| Crystal | Space group | System | Method | Remark | Result |
|---|---|---|---|---|---|
| rhombohedral CdSnAsSb | #160 | (11-20) slab, thickness t = 8.9 Å | MS-PBEl | - | ionisation energy 4.7 eV |
| cubic Y$_{4}$Bi$_{3}$ | #220 | bismuth-site cadmium, site fraction 1/12 | r2SCAN+rVV10+SOC | doubtful: it includes the strain energy of another functional's geometry | substitutional energy 1.5 eV |
| trigonal Mn$_{2}$Co$_{3}$Ge | #164 | (10-10) slab, thickness t = 6.9 Å | PBEsol | - | mean density of states in a window of roughly ±0.2 eV centred on E$_{F}$ 0.915 states/eV per atom; spin polarisation in the vicinity of the Fermi level 23.13 %; largest local magnetic moment (spin contribution) 3.549 μ_B |
| La2Ir2Pt4Zn | C2/m | - | PBEsol | - | volume per atom 18 Å³ per atom |